Computed values

Co₄Ti₃Al (space group Im3̄m), at the lattice parameters of Co₄Ti₃Fe
functional: vdW-DF-cx
magnetization M: 0.22 μ_B/atom

Sc4LiCu (space group Cmmm)
functional: r2SCAN+SOC
magnetization M: 0.40 μ_B/atom

MnIr₃ (space group P4/mmm), biaxial ε_∥ = +1.5%, (110) plane
functional: LDA
remark: not the ground state
magnetization M: 0.00 μ_B/atom

Li2CrOCl5 (space group Cm)
functional: SCAN
magnetization M: 0.11 μ_B/atom